{"compound": "cubic perovskite LaTiO3", "method": "r²SCAN+U", "closest Ti–O contact distance [Å]": 1.97, "closest La–O contact distance [Å]": 2.79}
{"compound": "CdIn4Sb4Se", "space_group": "No. 160", "method": "r²SCAN+rVV10", "percent change in lattice parameter a per 1% change in volume": 0.33, "relative change in cell parameter c (%) for a relative volume change of 1%": 0.34}